Ag2AuF8 (No. 12) was studied in r2SCAN, where its D(EF) with spin-orbit interaction equals 0.20 per eV per atom.
Within r2SCAN, Au2P3 (No. 12) is found to have a D(EF) with spin-orbit interaction of 0.02 per eV per atom.
Within r2SCAN+rVV10, antiperovskite Sr3SnO is found to have a D(EF) with spin-orbit interaction of 0.003 per eV per atom.
Within r2SCAN+rVV10, HgIn4As4Se (No. 160) is found to have a D(EF) with spin-orbit interaction of 0.00 per eV per atom.
BaTaO3 (Pm-3m) was studied in r2SCAN, where its D(EF) with spin-orbit interaction equals 0.23 per eV per atom.
Within r2SCAN, half-Heusler MnPdTe is found to have a D(EF) with spin-orbit interaction of 0.03 per eV per atom.
Mn2TiTe6 (No. 12) was studied in r2SCAN+rVV10, where its D(EF) with spin-orbit interaction equals 0.43 per eV per atom.
Within r2SCAN+rVV10, Hg2CdSe2S (No. 36) is found to have a D(EF) with spin-orbit interaction of 0.01 per eV per atom.